Simulation summary

SnS₂/PtO₂ heterobilayer by HSE06 with r2SCAN's spin-orbit shift => calculated energy gap of PtO₂ 3.43 eV, calculated energy gap of SnS₂ 2.46 eV
La₂Hf₂O₇(110) [Fd3̄m] with a GeTe(112̄0) [R3m] overlayer by r2SCAN+rVV10 with HSE06 band edges => barrier height for holes going from GeTe to La₂Hf₂O₇ 3.04 eV, barrier height for electrons going from La₂Hf₂O₇ to GeTe -2.16 eV
MgCl₂/GaSe heterobilayer by HSE06 with r2SCAN's spin-orbit shift => calculated energy gap of GaSe 2.98 eV, calculated energy gap of MgCl₂ 7.44 eV
Au(110) [Fm3̄m] grown on CsAu(110) [Pm3̄m] by r2SCAN+rVV10 (remark: this method failed a lab check: work of separation) => ideal work of separation 1.26 J/m²
interface between Sb and InAlAs₂(110) by r2SCAN with HSE06 band edges (remark: this method failed a lab check: a barrier's change between two contacts on one III–V crystal; this method failed a lab check: a barrier's change between two nitrides or other such compounds on Si or Ge) => Φ_Bn 0.673 eV, Φ_Bp 0.687 eV
Ba0.5Ca0.5Zr0.75Sn0.25O3/SrHf0.25Ti0.75O3 on LaScO3(001) by a dielectric-dependent hybrid + SOC (remark: this method failed a lab check: barrier for electrons) => barrier height for electrons going from Ba₀.₅Ca₀.₅Zr₀.₇₅Sn₀.₂₅O₃ to SrHf₀.₂₅Ti₀.₇₅O₃ -1.77 eV
MnAs(101̄0) [P6₃/mmc] grown on La₂O₂Te(101) [I4/mmm] by r2SCAN+rVV10 => shortest film–substrate distance 3.22 Å, interfacial dipole energy 1.89 eV
Bi₂Te₃(0001) [R3̄m] grown on LaSeF(101̄2) [P6₃/mmc], coincidence cell 2 by r2SCAN+rVV10 => ideal work of separation 0.423 J/m², shortest film–substrate distance 3.19 Å, interfacial dipole energy 0.116 eV
PbS(100) [Fm3̄m] covered by PrHg(100) [Pm3̄m] by r2SCAN+rVV10 with HSE06 band edges (remark: this method failed a lab check: a barrier's change between two metals on one substrate; 4f levels left out) => Φ_Bp 0.262 eV
Mo₂N(001) [I4₁/amd] grown on NbFeSb(100) [F4̄3m] by r2SCAN+rVV10 => shortest film–substrate distance 2.59 Å, interfacial dipole energy -0.0387 eV
Pm-3m CsPbBr3(100) on Fd-3m ZnCr2O4(100) by r2SCAN+rVV10 with HSE06 band edges => barrier height for holes going from CsPbBr₃ to ZnCr₂O₄ 1.50 eV, barrier height for electrons going from ZnCr₂O₄ to CsPbBr₃ -1.74 eV
GaAs(110) [F4̄3m] covered by YZn(110) [Pm3̄m] by r2SCAN+rVV10 with HSE06 band edges (remark: this method failed a lab check: a barrier's change between two metals on one substrate) => Φ_Bn 0.507 eV, Φ_Bp 0.799 eV
Nb₄AlC₃(0001) [P6₃/mmc] grown on Cu(110) [Fm3̄m], coincidence cell 3 by r2SCAN+rVV10 => ideal work of separation 3.78 J/m², shortest film–substrate distance 2.44 Å, ΔΦ (Nb₄AlC₃ relative to Cu) 0.0769 eV
PbTi₃O₇(001) [P2₁/m] with a WSe₂(0001) [P6₃/mmc] overlayer by r2SCAN+rVV10 with HSE06 band edges => barrier height for holes going from WSe₂ to PbTi₃O₇ 1.95 eV, barrier height for electrons going from PbTi₃O₇ to WSe₂ 0.0770 eV
Bi₂OS₂(001) [P4/nmm] grown on MgSe(100) [Fm3̄m] by r2SCAN+rVV10 => ideal work of separation 0.833 J/m², shortest film–substrate distance 2.70 Å, interfacial dipole energy -0.0683 eV
R-3m Th3N4(0001) on P63mc ZnO(0001)A by r2SCAN+rVV10 => ideal work of separation 2.79 J/m², shortest film–substrate distance 2.02 Å, interfacial dipole energy 0.519 eV
Sc₂Te₃(001) [Fddd] grown on AlInP₂(100) [P4̄m2] [zincblende (110)] by r2SCAN+rVV10 => ideal work of separation 1.19 J/m², shortest film–substrate distance 2.65 Å, interfacial dipole energy -0.356 eV
SrZrN₂(101̄4) [R3̄m] grown on Ge(110) [Fd3̄m] by r2SCAN+rVV10 => ideal work of separation 1.14 J/m², shortest film–substrate distance 1.97 Å, interfacial dipole energy -2.51 eV
interface between Ni₂Si and ZnTe(001) by DFT-r2SCAN => interface energy 1.62 J/m²
SrHfO3/LaScO3 on KNbO3(001) by a dielectric-dependent hybrid + SOC => barrier height for holes going from SrHfO₃ to LaScO₃ -0.540 eV, calculated energy gap of SrHfO₃ 6.32 eV, calculated energy gap of LaScO₃ 6.20 eV
Cu₂O(111) [Pn3̄m] with a Cu₂CdSiS₄(110) [Pmn2₁] overlayer by r2SCAN+rVV10 with HSE06 band edges => barrier height for holes going from Cu₂CdSiS₄ to Cu₂O -0.154 eV, barrier height for electrons going from Cu₂O to Cu₂CdSiS₄ 0.252 eV
Ag₂BaS₂(0001) [P3̄m1] grown on AgScSe₂(101̄0) [P3̄m1] by r2SCAN+rVV10 => shortest film–substrate distance 2.58 Å
Mn₂Au(103) [I4/mmm] grown on W(110) [Im3̄m] by r2SCAN+rVV10 => ideal work of separation 4.78 J/m², shortest film–substrate distance 2.71 Å, ΔΦ (Mn₂Au relative to W) -0.477 eV
Zn(101̄0)–1L-WSSe (S side down) interface by r2SCAN+rVV10 => ΔE_vac on adding the sheet -0.514 eV